{"formula": "capacitor stack at 0 V (film: wurtzite AlN (0001), both electrodes: B-terminated TiB2 (0001))", "case": "8 cation layers thick, AlB2-type TiB2 strained to match the film, abrupt interfaces, single domain", "xc": "PBEsol on r2SCAN+rVV10 geometries", "remark": "the same calculation in HSE06 missed its lab check", "electron Schottky barrier height with polarization pointing away from the interface [eV]": 1.62, "n-type SBH (polarization into the interface) [eV]": 2.81, "hole injection barrier at the electrode from which the polarization points away [eV]": 2.63, "Φp (P pointing toward the interface) [eV]": 1.44}
{"formula": "β-SiC", "case": "Se at the C position, defect charge +1, spin moment 1 μB, 1×10²⁰ defects per cm³, phonon-electron scattering not included", "xc": "r2SCAN + T-matrix and Boltzmann transport", "remark": "this method missed its lab check on dopants that give free carriers; the defect's scattering is probably a little low; leaves out scattering by the defect's spin or reorientation; may not be converged in the phonon mesh; sensitive to a small gap between the defect's levels", "lattice thermal conductivity at 300 K with a boundary scattering length of 20 nm [W/(m K)]": 29.5, "lattice thermal conductivity at 300 K with a boundary scattering length of 100 nm [W/(m K)]": 63.0, "lattice thermal conductivity at 300 K with a boundary scattering length of 1000 nm [W/(m K)]": 102}
{"formula": "dehydrated a-SiO2 surface carrying free OH groups (1.4 per nm²) alongside strained, exposed Si atoms", "case": "F atom (bonded to Xe, and to Si of the surface) of intact adsorbed XeF2, coverage 0.69 × 10¹⁴ cm⁻²", "xc": "r2SCAN on r2SCAN+rVV10 geometries", "remark": "one small patch, and a learned potential made the glass; the surface is metastable, as it has a lower form; at best metastable, as a reacted form is lower", "ground-state partial charge on F from Bader analysis [e]": -0.73}
{"formula": "reactant complex of the gas-phase reaction HfCpCl3 + Si(OOH)(OSiH3)3 → Hf(OOSi(OSiH3)3)Cl3 + CpH", "case": "singlet; second reactant: a molecular model of a hydroperoxide; surface modeled: silica", "xc": "PBE0-D3(BJ)//ωB97X-D3(BJ)", "remark": "not checked against measurements", "ΔH_298 with respect to the isolated reactants [kJ/mol]": -52.5}
{"formula": "VYB4", "sg": "Pbam, No. 55", "case": "r2SCAN cell and atomic positions, with b > a > c", "xc": "LAK + Boltzmann transport with a constant mean free path", "remark": "the same calculation in r2SCAN missed its lab check; so anisotropic that a polycrystal's value can lie far from the mean", "295 K Hall concentration (unsigned, from the mean Hall coefficient) [×10²² cm⁻³]": 0.704, "Hall mobility per nm of mean free path at 295 K [cm²/Vs]": 2.11}
{"formula": "unsaturated bond on a Si atom bonded to three N atoms, close to the interface of Si3N4 on the polar faces of Al0.25Ga0.75N", "case": "Al0.25Ga0.75N(000-1)/a-Si3N4, N face, interface 2, distance 5.1 Å into a-Si3N4", "xc": "TASK", "remark": "one site in one model; the glass itself may hold the carrier; the same calculation in HSE06 missed its lab check", "energy of the 0/-1 transition level relative to the valence-band edge of Al0.25Ga0.75N [eV]": 3.02}
{"formula": "the reaction CH3CH(CH3)NCH* → CH3CH(CH3)NC* + H* on Ni(111)", "xc": "optB88-vdW//rev-vdW-DF2", "remark": "the same calculation in rev-vdW-DF2 missed its lab check", "activation barrier relative to the adsorbed reactant [eV]": 0.79}
{"formula": "α-GaN", "case": "interstitial H next to Al at the Ga position, charge +1, atom: Ga with 4 N at 1.88 to 2.43 Å and 1 H at 1.92 Å, 1.9 Å from the defect", "xc": "r2SCAN", "ground-state q_Bader(Ga) [e]": 1.55, "change in Ga Bader charge relative to the perfect crystal [e]": -0.06}